First-principles data

Formula, Case, Method, Remark, "Arrhenius activation energy at 250 °C, relative to the adsorbed state [eV]", Base-10 logarithm of the Arrhenius A factor for reaction from the adsorbed precursor state in s⁻¹ at 250 °C, log10 of the rate constant from the adsorbed state in s⁻¹ at 250 °C, "Decadic logarithm of the reverse reaction rate constant, k in s⁻¹, at 250 °C", log10 of the reaction probability per surface collision at 250 °C
a-HfO2 with a surface OH coverage of 6.7 per nm², "reaction [C6H5N]H* + LaCp3 → [C6H5N]La(C5H5)2* + CpH (LaCp3 = tris(cyclopentadienyl)lanthanum) at a full inhibitor layer of aniline (bound by aniline + OH* → C6H6N* + H2O; 4.2 per nm²), less one molecule per cell,, 1.19 nm² slab cell, gas phase at 10 Pa", transition-state theory on r2SCAN+rVV10, not checked against measurements; one patch of a glass that a learned potential made; with estimated vibrations, 1.99, 13.1, -6.0, 10.5, -15.1